formula, symmetry, system, theory, density of states N(E) averaged over approximately EF ± 0.2 eV [states/eV per atom]
Ag6InSn, P4/mmm, "biaxial ε∥ = -1%, (100) plane", LDA (VWN), 0.291
RuIrSi4, R-3m, -, PBEsol, 0.403